Computed values

formula & symmetry & method & formation energy from the elements [eV atom⁻¹] & observed \\
\hline
BeMoN2 & P63/mmc & r²SCAN & -0.7 & - \\
Li-Ir-Ga compound Li6Ir2Ga3 & R-3m & r²SCAN & -0.4 & - \\
B1 Be1 C1 Ti1 & P-3m1 & r²SCAN+rVV10 & -0.7 & - \\
brucite (Mg(OH)2) & - & vdW-DF-cx & -1.8 & formation enthalpy = -924.66 kJ/mol (298 K) \\
Li1 S1 Se1 Y1 & P212121 & r²SCAN & -2.0 & - \\
BaHgZnSb2 & Pnma & r²SCAN & -0.6 & - \\
BaPt4B4 (barium platinum boride) & I4/m & PBE & -0.4 & - \\
Eu-Pt-Bi compound EuPtBi & Pnma & PBE & -0.8 & - \\